Within r2SCAN, Re on Al's site in wurtzite AlN in P63mc (net spin 1 μB at charge +1 and 0 μB at charge 0) (remark: such values missed their lab check) is found to have a Franck–Condon relaxation energy in charge state +1 after a vertical transition from charge state 0 of 0.71 eV, a HR factor, q = +1, starting at the q = 0 geometry of 17, an accepting-mode phonon energy ħΩ for charge state +1, along the +1/0 configuration coordinate of 33 meV, a Franck–Condon relaxation energy in charge state 0 after a vertical transition from charge state +1 of 0.69 eV, a HR factor, q = 0, starting at the q = +1 geometry of 17 and an accepting-mode phonon energy ħΩ for charge state 0, along the +1/0 configuration coordinate of 33 meV.

Within HSE06, the complex formed by C at the Si position and Hf at the Si position in beta-Si3N4 (total spin moment of 1 μB in the +1 charge state and 0 μB in the 0 charge state, with a metastable structure in the +1 charge state) (remark: from an extrapolated curve; such values missed their lab check) is found to have a Franck–Condon relaxation energy in charge state +1 after a vertical transition from charge state 0 of 0.75 eV and a HR factor, q = +1, starting at the q = 0 geometry of 19.

The complex formed by Al at the Ga position and a missing O atom in beta-Ga2O3 (CN(O site) = 3 Ga at 1.91 Å on average, CN(Ga site) = 6 O at 2.00 Å on average, total moment 0 μ_B in the +2 charge state and 1 μ_B in the +1 charge state, using the metastable structure of the +2 charge state) was studied in HISS (remark: one charge is never the lowest (negative U); the pair isn't bound at some charges; such values missed their lab check), where its Franck–Condon relaxation energy in charge state +2 after a vertical transition from charge state +1 equals 1.99 eV.

Within HSE06, Te at the O position in sapphire (Al2O3) (total spin moment of 1 μB in the +3 charge state and 0 μB in the +2 charge state, with a metastable structure in the +2 charge state) (remark: one charge is never the lowest (negative U); such values missed their lab check) is found to have a Franck–Condon relaxation energy in charge state +3 after a vertical transition from charge state +2 of 1.49 eV, a HR factor, q = +3, starting at the q = +2 geometry of 36, an accepting-mode phonon energy ħΩ for charge state +3, along the +3/+2 configuration coordinate of 34 meV, a Franck–Condon relaxation energy in charge state +2 after a vertical transition from charge state +3 of 1.52 eV, a HR factor, q = +2, starting at the q = +3 geometry of 40 and an accepting-mode phonon energy ħΩ for charge state +2, along the +3/+2 configuration coordinate of 31 meV.

A missing Y atom in C-type Y2O3 (6-fold O-coordinated Y site, mean distance 2.28 Å, total magnetic moment 1 μB for q = -2 and 0 μB for q = -3) was studied in r2SCAN (remark: one charge is never the lowest (negative U); such values missed their lab check), where its Franck–Condon relaxation energy in charge state -2 after a vertical transition from charge state -3 equals 0.44 eV, its HR factor, q = -2, starting at the q = -3 geometry equals 9.4, its accepting-mode phonon energy ħΩ for charge state -2, along the -2/-3 configuration coordinate equals 27 meV, its Franck–Condon relaxation energy in charge state -3 after a vertical transition from charge state -2 equals 0.98 eV, its HR factor, q = -3, starting at the q = -2 geometry equals 22 and its accepting-mode phonon energy ħΩ for charge state -3, along the -2/-3 configuration coordinate equals 38 meV.

The complex formed by P at the N position and the F interstitial in GaN (total spin moment of 0 μB in the +3 charge state and 1 μB in the +2 charge state, with a metastable structure in the +2 charge state) was studied in r2SCAN (remark: it has rearranged away from the named sites; one charge is never the lowest (negative U); from an extrapolated curve; such values missed their lab check), where its Franck–Condon relaxation energy in charge state +2 after a vertical transition from charge state +3 equals 0.94 eV and its HR factor, q = +2, starting at the q = +3 geometry equals 37.

The N interstitial in monoclinic ZrO2 (total spin moment of 1 μB in the +4 charge state and 0 μB in the +3 charge state, with a metastable structure in the +3 charge state) was studied in DD-r2SCAN (remark: one charge is never the lowest (negative U); such values missed their lab check), where its Franck–Condon relaxation energy in charge state +4 after a vertical transition from charge state +3 equals 1.65 eV, its HR factor, q = +4, starting at the q = +3 geometry equals 31, its accepting-mode phonon energy ħΩ for charge state +4, along the +4/+3 configuration coordinate equals 49 meV, its Franck–Condon relaxation energy in charge state +3 after a vertical transition from charge state +4 equals 1.92 eV, its HR factor, q = +3, starting at the q = +4 geometry equals 33 and its accepting-mode phonon energy ħΩ for charge state +3, along the +4/+3 configuration coordinate equals 56 meV.

The complex formed by Pt on a lattice site and the C interstitial in Si (total spin moment of 1 μB in the +1 charge state and 0 μB in the 0 charge state, with a metastable structure in the +1 charge state) was studied in HSE06 (remark: the same atoms are lower as another defect; the spin is unsure; such values missed their lab check), where its Franck–Condon relaxation energy in charge state +1 after a vertical transition from charge state 0 equals 0.11 eV, its HR factor, q = +1, starting at the q = 0 geometry equals 5.4, its accepting-mode phonon energy ħΩ for charge state +1, along the +1/0 configuration coordinate equals 20 meV, its Franck–Condon relaxation energy in charge state 0 after a vertical transition from charge state +1 equals 0.11 eV, its HR factor, q = 0, starting at the q = +1 geometry equals 5.2 and its accepting-mode phonon energy ħΩ for charge state 0, along the +1/0 configuration coordinate equals 20 meV.

The complex formed by Sc at the Si position and a missing Si atom in 4H-SiC (Si(k) and Si(k) sites, total magnetization 2 μ_B (q = -1) and 3 μ_B (q = -2), metastable structure at q = -2) was studied in HISS (remark: the same atoms are lower as another defect; the spin is unsure; a lower electronic state was found; the pair isn't bound at some charges; such values missed their lab check), where its Franck–Condon relaxation energy in charge state -1 after a vertical transition from charge state -2 equals 0.24 eV and its Franck–Condon relaxation energy in charge state -2 after a vertical transition from charge state -1 equals 2.19 eV.

Interstitial Ta in zinc-blende GaAs in F-43m (net spin 3 μB at charge +2 and 2 μB at charge +1) was studied in r2SCAN (remark: such values missed their lab check), where its Franck–Condon relaxation energy in charge state +2 after a vertical transition from charge state +1 equals 0.17 eV, its HR factor, q = +2, starting at the q = +1 geometry equals 12, its accepting-mode phonon energy ħΩ for charge state +2, along the +2/+1 configuration coordinate equals 14 meV, its Franck–Condon relaxation energy in charge state +1 after a vertical transition from charge state +2 equals 0.17 eV, its HR factor, q = +1, starting at the q = +2 geometry equals 10 and its accepting-mode phonon energy ħΩ for charge state +1, along the +2/+1 configuration coordinate equals 16 meV.

Ag at the Zn position in ZnSe (spin-polarized, total moment 1 μB at charge state 0 and 0 μB at charge state -1) was studied in HSE06 (remark: such values missed their lab check), where its Franck–Condon relaxation energy in charge state 0 after a vertical transition from charge state -1 equals 0.15 eV, its HR factor, q = 0, starting at the q = -1 geometry equals 9.0, its accepting-mode phonon energy ħΩ for charge state 0, along the 0/-1 configuration coordinate equals 12 meV, its Franck–Condon relaxation energy in charge state -1 after a vertical transition from charge state 0 equals 0.17 eV, its HR factor, q = -1, starting at the q = 0 geometry equals 10 and its accepting-mode phonon energy ħΩ for charge state -1, along the 0/-1 configuration coordinate equals 14 meV.

Within HISS, Bi at the Hf position in zircon-type HfSiO4 (spin-polarized, total moment 0 μB at charge state +1 and 1 μB at charge state 0) (remark: such values missed their lab check) is found to have a Franck–Condon relaxation energy in charge state +1 after a vertical transition from charge state 0 of 1.14 eV, a HR factor, q = +1, starting at the q = 0 geometry of 18, an accepting-mode phonon energy ħΩ for charge state +1, along the +1/0 configuration coordinate of 55 meV, a Franck–Condon relaxation energy in charge state 0 after a vertical transition from charge state +1 of 1.26 eV, a HR factor, q = 0, starting at the q = +1 geometry of 21 and an accepting-mode phonon energy ħΩ for charge state 0, along the +1/0 configuration coordinate of 54 meV.

Within HISS, the complex formed by S at the O position and Zr at the Si position in alpha-quartz SiO2 (total spin moment of 1 μB in the +3 charge state and 0 μB in the +2 charge state, with a metastable structure in the +3 charge state) (remark: it has rearranged away from the named sites; an unsure charge correction; such values missed their lab check) is found to have a Franck–Condon relaxation energy in charge state +3 after a vertical transition from charge state +2 of 1.23 eV, a HR factor, q = +3, starting at the q = +2 geometry of 32, an accepting-mode phonon energy ħΩ for charge state +3, along the +3/+2 configuration coordinate of 30 meV, a Franck–Condon relaxation energy in charge state +2 after a vertical transition from charge state +3 of 1.43 eV, a HR factor, q = +2, starting at the q = +3 geometry of 36 and an accepting-mode phonon energy ħΩ for charge state +2, along the +3/+2 configuration coordinate of 33 meV.

The complex formed by Y at the Zr position and the H interstitial in HfZrO4 in Pc (spin-polarized, total moment 0 μB at charge state 0 and 1 μB at charge state -1) was studied in r2SCAN (remark: one charge is never the lowest (negative U); one charge would lose its carrier to a band; such values missed their lab check), where its Franck–Condon relaxation energy in charge state 0 after a vertical transition from charge state -1 equals 1.17 eV, its HR factor, q = 0, starting at the q = -1 geometry equals 23, its accepting-mode phonon energy ħΩ for charge state 0, along the 0/-1 configuration coordinate equals 46 meV and its accepting-mode phonon energy ħΩ for charge state -1, along the 0/-1 configuration coordinate equals 40 meV.

The complex formed by La at the Hf position and Zr at the Hf position in monoclinic HfO2 (spin-polarized, total moment 1 μB at charge state 0 and 0 μB at charge state -1) was studied in HISS (remark: such values missed their lab check), where its Franck–Condon relaxation energy in charge state 0 after a vertical transition from charge state -1 equals 1.29 eV, its HR factor, q = 0, starting at the q = -1 geometry equals 39, its accepting-mode phonon energy ħΩ for charge state 0, along the 0/-1 configuration coordinate equals 28 meV, its Franck–Condon relaxation energy in charge state -1 after a vertical transition from charge state 0 equals 1.73 eV, its HR factor, q = -1, starting at the q = 0 geometry equals 52 and its accepting-mode phonon energy ħΩ for charge state -1, along the 0/-1 configuration coordinate equals 30 meV.

Within r2SCAN, Au on a lattice site in C in Fd-3m (spin-polarized, total moment 1 μB at charge state +2 and 2 μB at charge state +1) (remark: the spin is unsure; from an extrapolated curve; such values missed their lab check) is found to have a Franck–Condon relaxation energy in charge state +2 after a vertical transition from charge state +1 of 0.16 eV and a HR factor, q = +2, starting at the q = +1 geometry of 5.5.

Within DD-r2SCAN, a missing Zr atom in zircon-type ZrSiO4 (total spin moment of 0 μB in the 0 charge state and 1 μB in the -1 charge state, with a metastable structure in the -1 charge state) (remark: a lower electronic state was found; one charge is never the lowest (negative U); such values missed their lab check) is found to have a Franck–Condon relaxation energy in charge state 0 after a vertical transition from charge state -1 of 2.47 eV, a HR factor, q = 0, starting at the q = -1 geometry of 37, an accepting-mode phonon energy ħΩ for charge state 0, along the 0/-1 configuration coordinate of 64 meV, a Franck–Condon relaxation energy in charge state -1 after a vertical transition from charge state 0 of 4.15 eV, a HR factor, q = -1, starting at the q = 0 geometry of 100 and an accepting-mode phonon energy ħΩ for charge state -1, along the 0/-1 configuration coordinate of 38 meV.

Within HISS, P at the O position in ZnO (total spin moment of 0 μB in the +3 charge state and 1 μB in the +2 charge state, with a metastable structure in the +3 charge state) (remark: the same atoms are lower as another defect; a lower electronic state was found; it has rearranged away from the named sites; one charge is never the lowest (negative U); such values missed their lab check) is found to have a Franck–Condon relaxation energy in charge state +3 after a vertical transition from charge state +2 of 2.75 eV.

Ni on La's site in hexagonal La2O3 in P-3m1 (net spin 2 μB at charge -1 and 1 μB at charge -2, in a metastable form at charge -1) was studied in DD-r2SCAN (remark: it has rearranged away from the named sites; such values missed their lab check), where its Franck–Condon relaxation energy in charge state -1 after a vertical transition from charge state -2 equals 1.22 eV, its HR factor, q = -1, starting at the q = -2 geometry equals 47, its accepting-mode phonon energy ħΩ for charge state -1, along the -1/-2 configuration coordinate equals 22 meV, its Franck–Condon relaxation energy in charge state -2 after a vertical transition from charge state -1 equals 1.26 eV, its HR factor, q = -2, starting at the q = -1 geometry equals 43 and its accepting-mode phonon energy ħΩ for charge state -2, along the -1/-2 configuration coordinate equals 25 meV.

Within HISS, Hg at the Ti position in rutile (TiO2) (total spin moment of 0 μB in the 0 charge state and 1 μB in the -1 charge state, with a metastable structure in the 0 charge state) (remark: one charge is never the lowest (negative U); depends on the cell's size; such values missed their lab check) is found to have a Franck–Condon relaxation energy in charge state 0 after a vertical transition from charge state -1 of 1.07 eV, a HR factor, q = 0, starting at the q = -1 geometry of 17, an accepting-mode phonon energy ħΩ for charge state 0, along the 0/-1 configuration coordinate of 55 meV, a Franck–Condon relaxation energy in charge state -1 after a vertical transition from charge state 0 of 1.21 eV, a HR factor, q = -1, starting at the q = 0 geometry of 20 and an accepting-mode phonon energy ħΩ for charge state -1, along the 0/-1 configuration coordinate of 54 meV.

Within HSE06, vanadium (V, which isn't a vacancy) on Al's site in rhombohedral LaAlO3 in R-3c (net spin 0 μB at charge +2 and 1 μB at charge +1) (remark: such values missed their lab check) is found to have a Franck–Condon relaxation energy in charge state +2 after a vertical transition from charge state +1 of 0.92 eV, a HR factor, q = +2, starting at the q = +1 geometry of 18, an accepting-mode phonon energy ħΩ for charge state +2, along the +2/+1 configuration coordinate of 44 meV, a Franck–Condon relaxation energy in charge state +1 after a vertical transition from charge state +2 of 0.95 eV, a HR factor, q = +1, starting at the q = +2 geometry of 18 and an accepting-mode phonon energy ħΩ for charge state +1, along the +2/+1 configuration coordinate of 45 meV.

Within HSE06, the complex formed by a missing Si atom and the O interstitial in zinc blende SiGe in F-43m (chemically ordered alloy, total spin moment of 0 μ_B in the 0 charge state and 1 μ_B in the -1 charge state) (remark: the same atoms are lower as another defect; such values missed their lab check) is found to have a Franck–Condon relaxation energy in charge state 0 after a vertical transition from charge state -1 of 0.12 eV, a HR factor, q = 0, starting at the q = -1 geometry of 9.6, an accepting-mode phonon energy ħΩ for charge state 0, along the 0/-1 configuration coordinate of 13 meV, a Franck–Condon relaxation energy in charge state -1 after a vertical transition from charge state 0 of 0.14 eV, a HR factor, q = -1, starting at the q = 0 geometry of 10 and an accepting-mode phonon energy ħΩ for charge state -1, along the 0/-1 configuration coordinate of 13 meV.

Within DD-r2SCAN, Rh at the Ti position in tetragonal SrTiO3 in I4/mcm (spin-polarized, total moment 2 μB at charge state +1 and 1 μB at charge state 0) (remark: depends on the cell's size; may include a distortion of the host itself; such values missed their lab check) is found to have a Franck–Condon relaxation energy in charge state +1 after a vertical transition from charge state 0 of 0.84 eV, a HR factor, q = +1, starting at the q = 0 geometry of 16, an accepting-mode phonon energy ħΩ for charge state +1, along the +1/0 configuration coordinate of 40 meV, a Franck–Condon relaxation energy in charge state 0 after a vertical transition from charge state +1 of 0.89 eV, a HR factor, q = 0, starting at the q = +1 geometry of 17 and an accepting-mode phonon energy ħΩ for charge state 0, along the +1/0 configuration coordinate of 42 meV.

The H interstitial in sphalerite (ZnS) (spin-polarized, total moment 0 μB at charge state +1 and 1 μB at charge state 0) was studied in HSE06 (remark: a lower electronic state was found; one charge is never the lowest (negative U); from an extrapolated curve; such values missed their lab check), where its Franck–Condon relaxation energy in charge state 0 after a vertical transition from charge state +1 equals 1.38 eV.

Pt at the Mg position in MgO (spin-polarized, total moment 0 μB at charge state +2 and 1 μB at charge state +1) was studied in HISS (remark: such values missed their lab check), where its Franck–Condon relaxation energy in charge state +2 after a vertical transition from charge state +1 equals 1.86 eV, its HR factor, q = +2, starting at the q = +1 geometry equals 25, its accepting-mode phonon energy ħΩ for charge state +2, along the +2/+1 configuration coordinate equals 73 meV, its Franck–Condon relaxation energy in charge state +1 after a vertical transition from charge state +2 equals 1.95 eV, its HR factor, q = +1, starting at the q = +2 geometry equals 28 and its accepting-mode phonon energy ħΩ for charge state +1, along the +2/+1 configuration coordinate equals 66 meV.